Calculated properties

## HoCrTeO$_{6}$ [P$\bar{3}$1c]
r2SCAN+U+rVV10 results
crystallographic density D$_{x}$: 6.75 g/cm3
formation energy with respect to competing phases: -4 meV per atom

## Tl2SnO3 [Pnma]
r2SCAN meta-GGA results
crystallographic density D$_{x}$: 7.27 g/cm3
formation energy with respect to competing phases: 73 meV per atom
atomization energy per atom: 3.88 eV per atom

## ordered TiGe$_{1.5}$Si$_{0.5}$ [Pmma]
r2SCAN meta-GGA results
crystallographic density D$_{x}$: 6.06 g/cm3
formation energy with respect to competing phases: 54 meV per atom
atomization energy per atom: 4.71 eV per atom
electronic DOS g(E$_{F}$): 0.24 per eV per atom

## Ag$_{2}$BeGeSe$_{4}$ [I$\bar{4}$]
r2SCAN+rVV10 results
crystallographic density D$_{x}$: 5.62 g/cm3
formation energy with respect to competing phases: 12 meV per atom
atomization energy per atom: 3.53 eV per atom

## tetragonal TmB₂C₂ [#127]
r2SCAN meta-GGA results
crystallographic density D$_{x}$: 7.27 g/cm3
formation energy with respect to competing phases: -10 meV per atom
electronic DOS g(E$_{F}$): 0.16 per eV per atom

## Ho4BS3 [R-3m]
r2SCAN meta-GGA results
crystallographic density D$_{x}$: 7.83 g/cm3
formation energy with respect to competing phases: 118 meV per atom
electronic DOS g(E$_{F}$): 0.37 per eV per atom

## ordered BeTe$_{0.5}$Se$_{0.5}$ [I$\bar{4}$2d]
r2SCAN+rVV10 results
crystallographic density D$_{x}$: 4.75 g/cm3
formation energy with respect to competing phases: 27 meV per atom
atomization energy per atom: 3.92 eV per atom

## beta-Li$_{3}$PO$_{4}$
r2SCAN meta-GGA results
crystallographic density D$_{x}$: 2.50 g/cm3
formation energy with respect to competing phases: -152 meV per atom
atomization energy per atom: 5.01 eV per atom
experiment: density 2.46 g/cm³ (lithiophosphate, measured specific gravity)

## Sr$_{2}$N [R$\bar{3}$m]
r2SCAN+rVV10 results
crystallographic density D$_{x}$: 3.57 g/cm3
formation energy with respect to competing phases: -94 meV per atom
atomization energy per atom: 3.62 eV per atom
electronic DOS g(E$_{F}$): 0.29 per eV per atom
experiment: density 3.547 g/cm³ (X-ray)

## Sc$_{2}$IrGa [P4/mmm]
r2SCAN meta-GGA results
crystallographic density D$_{x}$: 8.29 g/cm3
formation energy with respect to competing phases: 15 meV per atom
atomization energy per atom: 5.39 eV per atom
electronic DOS g(E$_{F}$): 0.54 per eV per atom

## Li$_{3}$VS$_{4}$ [P$\bar{4}$3m]
r2SCAN meta-GGA results
crystallographic density D$_{x}$: 1.59 g/cm3
formation energy with respect to competing phases: -6 meV per atom
atomization energy per atom: 3.91 eV per atom

## MgRu$_{4}$Si$_{3}$ [P4/mmm]
r2SCAN meta-GGA results
crystallographic density D$_{x}$: 8.38 g/cm3
formation energy with respect to competing phases: -2 meV per atom
atomization energy per atom: 5.69 eV per atom
electronic DOS g(E$_{F}$): 0.41 per eV per atom

## La$_{3}$HgO [Pm$\bar{3}$m]
r2SCAN+rVV10 results
crystallographic density D$_{x}$: 8.26 g/cm3
formation energy with respect to competing phases: -3 meV per atom
atomization energy per atom: 4.76 eV per atom
electronic DOS g(E$_{F}$): 0.63 per eV per atom

## CeIr$_{2}$Sn$_{2}$ [P4/nmm]
r2SCAN meta-GGA results
crystallographic density D$_{x}$: 11.71 g/cm3
formation energy with respect to competing phases: 29 meV per atom
atomization energy per atom: 5.58 eV per atom
electronic DOS g(E$_{F}$): 0.54 per eV per atom

## La$_{2}$CrO$_{6}$ [C2/c]
r2SCAN meta-GGA results
crystallographic density D$_{x}$: 5.51 g/cm3
formation energy with respect to competing phases: -91 meV per atom
atomization energy per atom: 6.19 eV per atom

## hexagonal YInO$_{3}$ [P6$_{3}$cm]
r2SCAN meta-GGA results
crystallographic density D$_{x}$: 5.96 g/cm3
formation energy with respect to competing phases: 4 meV per atom
atomization energy per atom: 5.85 eV per atom

## La$_{2}$SnSe [R$\bar{3}$m]
r2SCAN meta-GGA results
crystallographic density D$_{x}$: 6.07 g/cm3
formation energy with respect to competing phases: 33 meV per atom
atomization energy per atom: 4.98 eV per atom
electronic DOS g(E$_{F}$): 0.27 per eV per atom

## ordered SiSe$_{0.75}$S$_{0.25}$ [Pmn2$_{1}$]
r2SCAN+rVV10 results
crystallographic density D$_{x}$: 3.87 g/cm3
formation energy with respect to competing phases: 521 meV per atom
atomization energy per atom: 3.71 eV per atom

## BaSn$_{3}$ [P6$_{3}$/mmc]
r2SCAN meta-GGA results
crystallographic density D$_{x}$: 6.34 g/cm3
formation energy with respect to competing phases: 28 meV per atom
atomization energy per atom: 3.45 eV per atom
electronic DOS g(E$_{F}$): 0.40 per eV per atom

## Ba$_{2}$LaAg$_{5}$Se$_{6}$ [C2/m]
r2SCAN meta-GGA results
crystallographic density D$_{x}$: 6.37 g/cm3
formation energy with respect to competing phases: -12 meV per atom
atomization energy per atom: 3.90 eV per atom

## Y$_{4}$Ni$_{3}$Ir [Pmm2]
r2SCAN meta-GGA results
crystallographic density D$_{x}$: 7.33 g/cm3
formation energy with respect to competing phases: 17 meV per atom
atomization energy per atom: 5.20 eV per atom
electronic DOS g(E$_{F}$): 0.70 per eV per atom

## Na4AgF5 [Immm]
r2SCAN meta-GGA results
crystallographic density D$_{x}$: 3.83 g/cm3
formation energy with respect to competing phases: 15 meV per atom
atomization energy per atom: 3.74 eV per atom

## Pr$_{3}$AsSe$_{2}$ [Immm]
r2SCAN meta-GGA results
crystallographic density D$_{x}$: 6.55 g/cm3
formation energy with respect to competing phases: -2 meV per atom
electronic DOS g(E$_{F}$): 0.39 per eV per atom

## MoGeSi [P3$_{2}$12]
r2SCAN meta-GGA results
crystallographic density D$_{x}$: 7.70 g/cm3
formation energy with respect to competing phases: 101 meV per atom
atomization energy per atom: 4.94 eV per atom

## PbBrCl [Pnma]
r2SCAN+rVV10 results
crystallographic density D$_{x}$: 6.58 g/cm3
formation energy with respect to competing phases: -18 meV per atom
atomization energy per atom: 3.24 eV per atom

## Ruddlesden-Popper Sr$_{2}$TiO$_{4}$ [I4/mmm]
r2SCAN+rVV10 results
crystallographic density D$_{x}$: 5.06 g/cm3
formation energy with respect to competing phases: -10 meV per atom
atomization energy per atom: 6.29 eV per atom
experiment: density 4.7 g/cm³

## NiAuF$_{6}$ [P$\bar{1}$]
r2SCAN meta-GGA results
crystallographic density D$_{x}$: 6.16 g/cm3
formation energy with respect to competing phases: 51 meV per atom
atomization energy per atom: 3.17 eV per atom

## BiMnO3 [C2/c]
r2SCAN meta-GGA results
crystallographic density D$_{x}$: 8.50 g/cm3
formation energy with respect to competing phases: 36 meV per atom
atomization energy per atom: 4.48 eV per atom
experiment: BiMnO3 (perovskite): density 8.43 g/cm³ (from unit-cell volume)

## Zr$_{3}$InN [Cmcm]
r2SCAN meta-GGA results
crystallographic density D$_{x}$: 7.21 g/cm3
formation energy with respect to competing phases: -52 meV per atom
atomization energy per atom: 5.90 eV per atom
electronic DOS g(E$_{F}$): 0.48 per eV per atom

## MoOBr$_{3}$ [P2$_{1}$/c]
r2SCAN+U+rVV10 results
crystallographic density D$_{x}$: 4.59 g/cm3
formation energy with respect to competing phases: 17 meV per atom

## tetragonal SnP
r2SCAN meta-GGA results
crystallographic density D$_{x}$: 5.55 g/cm3
formation energy with respect to competing phases: 41 meV per atom
atomization energy per atom: 3.33 eV per atom
electronic DOS g(E$_{F}$): 0.24 per eV per atom
experiment: density 5.68 g/cm³ (GeP type, tetragonal, high-pressure phase quenched to ambient, powder X-ray diffraction)

## AuScS2 [R-3m]
r2SCAN+rVV10 results
crystallographic density D$_{x}$: 5.68 g/cm3
atomization energy per atom: 4.91 eV per atom